Simulation summary

compound & symmetry & case & functional & remark & result & observed \\
\hline
Lu2Hf2O7 & C2/m & - & GGA-PBEsol & - & min. optical phonon freq. at Γ (imag. as negative) 55.34 cm^-1; average high-frequency dielectric constant 3.760; orientationally averaged refractive index in the long-wavelength limit 1.939 & - \\
NbTiSi & I4/mmm & on the lattice of HfTiSi & r²SCAN & without LO-TO splitting & top zone-centre optical mode 358 cm^-1 & - \\
AuVO3 & Cm & - & PET-OMAD-S (machine-learned potential) & without LO-TO splitting & top zone-centre optical mode 993 cm^-1 & - \\
NaLi3TiS4 & P-43m & - & PET-OMat-S (machine-learned potential) & - & formation enthalpy -1.3 eV per atom & - \\
zincblende AlAs & F-43m & -0.75% biaxial strain in the (001) plane & HSE06+BSE & - & refractive index at 589 nm including excitonic effects 3.396 & unstrained AlAs (F-43m): refractive index = 3.2 (300 K) \\
CsCl-type LiPd & Pm-3m & +3% biaxial strain in the (111) plane & HSE & - & theoretical energy gap 0.0 eV & - \\
Zn2PbO4 & Fd-3m & - & GGA-PBEsol & - & theoretical energy gap 0.0 eV & - \\
Sc3SnO & Pm-3m & - & DFT-LDA & - & incompressibility 119 GPa & - \\
MgGa2SiN4 & I-42m & - & r²SCAN & - & polycrystalline shear modulus in the Voigt-Reuss-Hill approximation 111.8 GPa; VRH-averaged elastic modulus E 281.5 GPa; elastic tensor component C11 300.9 GPa; elastic tensor component C12 136.0 GPa; elastic tensor component C13 158.5 GPa & - \\
IrCd2 & Fm-3m & - & PET-OMAD-S (machine-learned potential) & - & formation enthalpy 0.3 eV per atom & - \\
Cr2FeAl & Pmmm & -2.4% biaxial strain in the (001) plane & r²SCAN & - & density of states N(E) averaged over approximately E_F ± 0.2 eV 0.386 states/eV per atom; Fermi-surface average of v_F 2.837 10⁵ m/s; degree of spin polarisation around E_F -77.48 %; maximum local spin moment 2.444 μB; strain energy E_s 35.59 meV atom⁻¹; average in-plane stress (tensile positive) -9.747 GPa & - \\
ScSeF & Cmcm & - & PET-MAD-S 1.6 (machine-learned potential) & - & polycrystalline shear modulus in the Voigt-Reuss-Hill approximation 37.52 GPa; VRH-averaged elastic modulus E 94.86 GPa; ω_max(Γ) of the simulation cell 520.6 cm^-1; Poisson's ratio (Hill) 0.264; longitudinal sound velocity v_l (polycrystalline) 5.212 km/s; aggregate shear-wave velocity V_S 2.951 km/s & - \\
HfS & P63/mmc & on the lattice of TiS & r²SCAN & - & ab-plane electron-phonon resistivity at 300 K 27.36 micro-ohm cm; ρ_c (phonon-limited, 300 K) 25.33 micro-ohm cm; e-ph coupling constant 0.594; electron mean free path at 300 K 6.372 nm & - \\
BeInAlSe2S2 & C2 & - & MACE-MPA-0 (machine-learned potential) & - & incompressibility 47 GPa & - \\
SnPb7Si4 & P1 & - & HSE & doubtful: it includes the strain energy of another functional's geometry & formation enthalpy 0.3 eV per atom & - \\
Y3Sc2InN6 & P2/m & - & vdW-DF2 & doubtful: it includes the strain energy of another functional's geometry & ΔH_mix relative to Sc5InN6 (P2/m) and Y5InN6 (P2/m) 46.97 meV atom⁻¹ & - \\
Al2Si & P4/nmm & - & PET-OMAD-S (machine-learned potential) & - & formation enthalpy 0.1 eV per atom & - \\
B7P2As3Sb2 & R3m & - & HSE & - & theoretical lowest direct band-gap energy E_dir 2.108 eV; direction-averaged hole mass m_h (harmonic mean) 0.297 m0 & - \\
V2PtS4Se2 & C2/m & - & r2SCAN+D3(BJ) & without LO-TO splitting & top zone-centre optical mode 410 cm^-1 & - \\
LuB2C2 & P4/mbm & - & r²SCAN & - & density of states N(E) averaged over approximately E_F ± 0.2 eV 0.153 states/eV per atom & - \\
Pb3Sn3SeS5 & Cm & - & DFT-LDA & - & formation enthalpy -0.6 eV per atom & - \\
Zr3MoC2N2 & P-6m2 & - & r2SCAN-L & - & volume 12 Å^3/atom & - \\
Ti2WNi & P4/mmm & - & HSE & - & theoretical energy gap 0.0 eV & - \\
ZrZn & P4/mmm & - & WC & doubtful & Fermi-surface average of v_F 2.935 10⁵ m/s; polarization-averaged intraband plasma energy 1.931 eV; ħω_p,ab 1.934 eV; c-axis unscreened plasma energy 1.923 eV; orientation-averaged ρλ product 53.10 10⁻¹⁶ Ω m²; basal-plane ρλ 52.93 10⁻¹⁶ Ω m² & - \\
W2Mo & Cmmm & - & GGA-PBEsol & - & density of states N(E) averaged over approximately E_F ± 0.2 eV 0.500 states/eV per atom & - \\
TiWCN & I4_1md & - & DFT-LDA & - & density of states N(E) averaged over approximately E_F ± 0.2 eV 0.499 states/eV per atom & - \\
Y3Sc2Ga2N7 & R-3m & on the lattice of Y3Sc2Al2N7 & GGA-PBEsol & - & theoretical lowest direct band-gap energy E_dir 0.820 eV & - \\
BaSrAg2Zn2 & P-3m1 & - & r2SCAN+SOC & doubtful & density of states N(E) averaged over approximately E_F ± 0.2 eV 0.623 states/eV per atom & - \\
Mo6Sn2O & P-3m1 & - & HSE & doubtful: it includes the strain energy of another functional's geometry & formation enthalpy 0.0 eV per atom & - \\
AlB2P2As & I-4m2 & - & r²SCAN & - & formation enthalpy -0.3 eV per atom & - \\
La2Ag3Cu & Cm & - & r2SCAN+SOC & - & formation enthalpy -0.3 eV per atom & - \\
Rh2Bi2SeS & P21 & - & GGA-PBEsol & doubtful: the gap is so narrow that the bands may be inverted & electron effective mass 0.38 m0 & - \\